Simulation summary

LAK predicts that cubic ordered K₀.₂₅Li₁.₇₅O [P4̄3m] (remark: doubtful: it includes the strain energy of another functional's geometry) has an energy of mixing from Li2O and K2O in the Fm-3m structure of 240.0 meV/atom.